Computed values

Ga0.75Sc0.25N (wurtzite), Gd content 2.08% of cation sites, cell and ions relaxed to zero stress, single Ga35Sc12GdN48 SQS cell by r²SCAN+rVV10 → average Born effective charge of Ga perpendicular to the c axis 2.70 e, mean Z*zz of Ga (z ∥ c) 2.79 e, average Born effective charge of Sc perpendicular to the c axis 3.03 e, mean Z*zz of Sc (z ∥ c) 3.31 e, average Born effective charge of Gd perpendicular to the c axis 3.19 e, mean Z*zz of Gd (z ∥ c) 3.44 e
tetragonal (P42/nmc) ZrO2 with Ga on 6.25% of the cation sites and compensating vacancies on 1.56% of the O sites, clamped to the polar phase's (001) plane at -2% biaxial strain, in its own lowest orientation, one quasi-random Zr30Ga2O63 cell by r²SCAN+rVV10 → ⟨Z*⟩ of Ga 3.33 e, ⟨Z*⟩ of Zr 5.41 e, ⟨Z*⟩ of O -2.68 e
GaN (wurtzite), La content 16.7% of cation sites, (0001) film, εxx = εyy = 0%, single SQS cell (Ga40La8N48) by r²SCAN+rVV10 → average Born effective charge of Ga perpendicular to the c axis 2.69 e, mean Z*zz of Ga (z ∥ c) 2.79 e, average Born effective charge of La perpendicular to the c axis 3.88 e, mean Z*zz of La (z ∥ c) 4.08 e, average Born effective charge of N perpendicular to the c axis -2.89 e, mean Z*zz of N (z ∥ c) -3.00 e
GaN (wurtzite), Lu content 8.33% of cation sites, (0001) film, εxx = εyy = -2%, single SQS cell (Ga44Lu4N48) by r²SCAN+rVV10 → average Born effective charge of Ga perpendicular to the c axis 2.63 e, mean Z*zz of Ga (z ∥ c) 2.78 e, average Born effective charge of Lu perpendicular to the c axis 2.85 e, mean Z*zz of Lu (z ∥ c) 3.02 e, average Born effective charge of N perpendicular to the c axis -2.65 e, mean Z*zz of N (z ∥ c) -2.80 e
GaN (wurtzite), B content 16.7% of cation sites, (0001) film, εxx = εyy = -3%, single SQS cell (Ga40B8N48) by r²SCAN+rVV10 → average Born effective charge of Ga perpendicular to the c axis 2.58 e, mean Z*zz of Ga (z ∥ c) 2.75 e, average Born effective charge of B perpendicular to the c axis 2.35 e, mean Z*zz of B (z ∥ c) 2.49 e, average Born effective charge of N perpendicular to the c axis -2.54 e, mean Z*zz of N (z ∥ c) -2.71 e
wurtzite Ga0.75Sc0.25N with In on 16.7% of the cation sites, stress-free, one quasi-random Ga28Sc12In8N48 cell by r²SCAN+rVV10 → average Born effective charge of Ga perpendicular to the c axis 2.72 e, mean Z*zz of Ga (z ∥ c) 2.81 e, average Born effective charge of In perpendicular to the c axis 2.78 e, mean Z*zz of In (z ∥ c) 2.94 e, average Born effective charge of Sc perpendicular to the c axis 3.00 e, mean Z*zz of Sc (z ∥ c) 3.29 e
GaN (wurtzite), Er content 16.7% of cation sites, cell and ions relaxed to zero stress, single Ga40Er8N48 SQS cell by r²SCAN+rVV10 → average Born effective charge of Ga perpendicular to the c axis 2.67 e, mean Z*zz of Ga (z ∥ c) 2.78 e, average Born effective charge of Er perpendicular to the c axis 3.01 e, mean Z*zz of Er (z ∥ c) 3.34 e, average Born effective charge of N perpendicular to the c axis -2.73 e, mean Z*zz of N (z ∥ c) -2.87 e
wurtzite GaN with Ca on 16.7% of the cation sites and Hf on 16.7% of the cation sites, stress-free, one quasi-random Ga32Ca8Hf8N48 cell by r²SCAN+rVV10 → average Born effective charge of Ga perpendicular to the c axis 2.72 e, mean Z*zz of Ga (z ∥ c) 2.80 e, average Born effective charge of Ca perpendicular to the c axis 2.19 e, mean Z*zz of Ca (z ∥ c) 2.30 e, average Born effective charge of Hf perpendicular to the c axis 3.48 e, mean Z*zz of Hf (z ∥ c) 3.84 e
wz-GaN:Ca,Zr with 8.33% Ca and 8.33% Zr as percentages of all cation sites, (0001) film, εxx = εyy = 0%, single SQS cell (Ga40Ca4Zr4N48) by r²SCAN+rVV10 → average Born effective charge of Ga perpendicular to the c axis 2.67 e, mean Z*zz of Ga (z ∥ c) 2.79 e, average Born effective charge of Ca perpendicular to the c axis 2.18 e, mean Z*zz of Ca (z ∥ c) 2.40 e, average Born effective charge of Zr perpendicular to the c axis 3.86 e, mean Z*zz of Zr (z ∥ c) 4.36 e
GaN (wurtzite), In content 16.7% of cation sites, (0001) film, εxx = εyy = -1%, single SQS cell (Ga40In8N48) by r²SCAN+rVV10 → average Born effective charge of Ga perpendicular to the c axis 2.65 e, mean Z*zz of Ga (z ∥ c) 2.79 e, average Born effective charge of In perpendicular to the c axis 2.75 e, mean Z*zz of In (z ∥ c) 2.93 e, average Born effective charge of N perpendicular to the c axis -2.66 e, mean Z*zz of N (z ∥ c) -2.81 e
wz-GaN:Sr,Zr with 4.17% Sr and 4.17% Zr as percentages of all cation sites, cell and ions relaxed to zero stress, single Ga44Sr2Zr2N48 SQS cell by r²SCAN+rVV10 → average Born effective charge of Ga perpendicular to the c axis 2.66 e, mean Z*zz of Ga (z ∥ c) 2.80 e, average Born effective charge of Sr perpendicular to the c axis 2.30 e, mean Z*zz of Sr (z ∥ c) 2.41 e, average Born effective charge of Zr perpendicular to the c axis 3.81 e, mean Z*zz of Zr (z ∥ c) 4.35 e
wz-GaN:Ca,Ti with 8.33% Ca and 8.33% Ti as percentages of all cation sites, (0001) film, εxx = εyy = -2%, single SQS cell (Ga40Ca4Ti4N48) by r²SCAN+rVV10 → average Born effective charge of Ga perpendicular to the c axis 2.66 e, mean Z*zz of Ga (z ∥ c) 2.81 e, average Born effective charge of Ca perpendicular to the c axis 2.22 e, mean Z*zz of Ca (z ∥ c) 2.42 e, average Born effective charge of Ti perpendicular to the c axis 3.58 e, mean Z*zz of Ti (z ∥ c) 3.99 e
Ga0.75Sc0.25N (wurtzite), B content 12.5% of cation sites, cell and ions relaxed to zero stress, single Ga30Sc12B6N48 SQS cell by r²SCAN+rVV10 → average Born effective charge of Ga perpendicular to the c axis 2.70 e, mean Z*zz of Ga (z ∥ c) 2.79 e, average Born effective charge of B perpendicular to the c axis 2.27 e, mean Z*zz of B (z ∥ c) 2.69 e, average Born effective charge of Sc perpendicular to the c axis 3.17 e, mean Z*zz of Sc (z ∥ c) 3.43 e
GaN (wurtzite), Gd content 33.3% of cation sites, (0001) film, εxx = εyy = +1%, single SQS cell (Ga32Gd16N48) by r²SCAN+rVV10 → average Born effective charge of Ga perpendicular to the c axis 2.75 e, mean Z*zz of Ga (z ∥ c) 2.80 e, average Born effective charge of Gd perpendicular to the c axis 3.19 e, mean Z*zz of Gd (z ∥ c) 3.50 e, average Born effective charge of N perpendicular to the c axis -2.89 e, mean Z*zz of N (z ∥ c) -3.03 e
monoclinic ZrO2 (P21/c) alloyed with Ga and Nb at 12.5% and 12.5% of the metal sites, respectively, cell and ions relaxed to zero stress, single Zr24Ga4Nb4O64 SQS cell by r²SCAN+rVV10 → ⟨Z*⟩ of Ga 3.65 e, ⟨Z*⟩ of Zr 5.33 e, ⟨Z*⟩ of Nb 6.20 e, ⟨Z*⟩ of O -2.61 e
wurtzite GaN with Mg on 8.33% of the cation sites and Sn on 8.33% of the cation sites, stress-free, one quasi-random Ga40Mg4Sn4N48 cell by r²SCAN+rVV10 → average Born effective charge of Ga perpendicular to the c axis 2.65 e, mean Z*zz of Ga (z ∥ c) 2.78 e, average Born effective charge of Mg perpendicular to the c axis 1.86 e, mean Z*zz of Mg (z ∥ c) 2.02 e, average Born effective charge of Sn perpendicular to the c axis 3.27 e, mean Z*zz of Sn (z ∥ c) 3.38 e
wz-GaN:Li,Ta with 12.5% Li and 12.5% Ta as percentages of all cation sites, cell and ions relaxed to zero stress, single Ga36Li6Ta6N48 SQS cell by r²SCAN+rVV10 → average Born effective charge of Ga perpendicular to the c axis 2.73 e, mean Z*zz of Ga (z ∥ c) 2.87 e, average Born effective charge of Ta perpendicular to the c axis 3.96 e, mean Z*zz of Ta (z ∥ c) 5.09 e, average Born effective charge of Li perpendicular to the c axis 0.94 e, mean Z*zz of Li (z ∥ c) 1.00 e
wurtzite GaN with Mg on 4.17% of the cation sites and Ta on 2.08% of the cation sites, stress-free, one quasi-random Ga45Mg2TaN48 cell by r²SCAN+rVV10 → average Born effective charge of Ga perpendicular to the c axis 2.65 e, mean Z*zz of Ga (z ∥ c) 2.78 e, average Born effective charge of Mg perpendicular to the c axis 1.86 e, mean Z*zz of Mg (z ∥ c) 1.98 e, average Born effective charge of Ta perpendicular to the c axis 3.61 e, mean Z*zz of Ta (z ∥ c) 4.27 e
wurtzite GaN with zirconium substituted on 12.5% of cation sites and a compensating cation-vacancy concentration of 4.17% of cation sites, cell and ions relaxed to zero stress, single Ga40Zr6N48 SQS cell by r²SCAN+rVV10 → average Born effective charge of Ga perpendicular to the c axis 2.69 e, mean Z*zz of Ga (z ∥ c) 2.81 e, average Born effective charge of Zr perpendicular to the c axis 3.89 e, mean Z*zz of Zr (z ∥ c) 4.39 e, average Born effective charge of N perpendicular to the c axis -2.73 e, mean Z*zz of N (z ∥ c) -2.89 e
wurtzite GaN with In on 8.33% of the cation sites, stress-free, one quasi-random Ga44In4N48 cell by r²SCAN+rVV10 → average Born effective charge of Ga perpendicular to the c axis 2.65 e, mean Z*zz of Ga (z ∥ c) 2.78 e, average Born effective charge of In perpendicular to the c axis 2.75 e, mean Z*zz of In (z ∥ c) 2.91 e, average Born effective charge of N perpendicular to the c axis -2.66 e, mean Z*zz of N (z ∥ c) -2.79 e
wurtzite GaN with Zn on 16.7% of the cation sites and Si on 16.7% of the cation sites, (0001) film at 0% biaxial strain, one quasi-random Ga32Zn8Si8N48 cell by r²SCAN+rVV10 → average Born effective charge of Ga perpendicular to the c axis 2.66 e, mean Z*zz of Ga (z ∥ c) 2.79 e, average Born effective charge of Zn perpendicular to the c axis 1.88 e, mean Z*zz of Zn (z ∥ c) 2.00 e, average Born effective charge of Si perpendicular to the c axis 3.18 e, mean Z*zz of Si (z ∥ c) 3.27 e
wurtzite GaN with Zn on 16.7% of the cation sites and Zr on 16.7% of the cation sites, stress-free, one quasi-random Ga32Zn8Zr8N48 cell by r²SCAN+rVV10 → average Born effective charge of Ga perpendicular to the c axis 2.72 e, mean Z*zz of Ga (z ∥ c) 2.83 e, average Born effective charge of Zn perpendicular to the c axis 1.92 e, mean Z*zz of Zn (z ∥ c) 2.04 e, average Born effective charge of Zr perpendicular to the c axis 3.92 e, mean Z*zz of Zr (z ∥ c) 4.38 e
GaN (wurtzite), In content 8.33% of cation sites, (0001) film, εxx = εyy = -1%, single SQS cell (Ga44In4N48) by r²SCAN+rVV10 → average Born effective charge of Ga perpendicular to the c axis 2.63 e, mean Z*zz of Ga (z ∥ c) 2.78 e, average Born effective charge of In perpendicular to the c axis 2.74 e, mean Z*zz of In (z ∥ c) 2.89 e, average Born effective charge of N perpendicular to the c axis -2.64 e, mean Z*zz of N (z ∥ c) -2.79 e
Ga0.75Sc0.25N (wurtzite), Gd content 8.33% of cation sites, cell and ions relaxed to zero stress, single Ga32Sc12Gd4N48 SQS cell by r²SCAN+rVV10 → average Born effective charge of Ga perpendicular to the c axis 2.72 e, mean Z*zz of Ga (z ∥ c) 2.80 e, average Born effective charge of Gd perpendicular to the c axis 3.18 e, mean Z*zz of Gd (z ∥ c) 3.48 e, average Born effective charge of Sc perpendicular to the c axis 3.05 e, mean Z*zz of Sc (z ∥ c) 3.35 e